Calculated properties

[at 1064 nm, r2SCAN carried to HSE06's gap by Miller's rule] triclinic Sn2(PO4)(OH) (#1), wavelength: 1064: phase-matched effective d at 1064 nm in the best direction = 2.02 pm/V, phase-matched d²/n³ at 1064 nm = 0.57 pm²/V², powder's d at 1064 nm = 3.00 pm/V, largest d for like polarisations at 1064 nm = 4.63 pm/V
[at 1064 nm, r2SCAN carried to HSE06's gap by Miller's rule] Pb2ZrTiO6 (R3), wavelength: 1064: phase-matched effective d at 1064 nm in the best direction = 2.38 pm/V, phase-matched d²/n³ at 1064 nm = 0.40 pm²/V², powder's d at 1064 nm = 7.22 pm/V, largest d for like polarisations at 1064 nm = 12.75 pm/V
[at 1064 nm, r2SCAN carried to HSE06's gap by Miller's rule] Rb2CdTiO4 (I-4), wavelength: 1064: phase-matched effective d at 1064 nm in the best direction = 3.11 pm/V, phase-matched d²/n³ at 1064 nm = 1.82 pm²/V², powder's d at 1064 nm = 3.07 pm/V, largest d for like polarisations at 1064 nm = 4.19 pm/V
[at 1064 nm, r2SCAN carried to HSE06's gap by Miller's rule] orthorhombic LiAlSiS4 (#16), wavelength: 1064: phase-matched effective d at 1064 nm in the best direction = 4.48 pm/V, phase-matched d²/n³ at 1064 nm = 2.36 pm²/V², powder's d at 1064 nm = 4.08 pm/V, largest d for like polarisations at 1064 nm = 5.57 pm/V
[at 1064 nm, r2SCAN carried to HSE06's gap by Miller's rule] Rb2KPOS3 (Cm), wavelength: 1064: phase-matched effective d at 1064 nm in the best direction = 3.63 pm/V, phase-matched d²/n³ at 1064 nm = 2.437 pm²/V², powder's d at 1064 nm = 2.93 pm/V, largest d for like polarisations at 1064 nm = 4.39 pm/V
[at 1064 nm, r2SCAN carried to HSE06's gap by Miller's rule] chalcopyrite lithium aluminum telluride, wavelength: 1064: phase-matched effective d at 1064 nm in the best direction = 0.00 pm/V, phase-matched d²/n³ at 1064 nm = 0.00 pm²/V², powder's d at 1064 nm = 17.82 pm/V, largest d for like polarisations at 1064 nm = 24.35 pm/V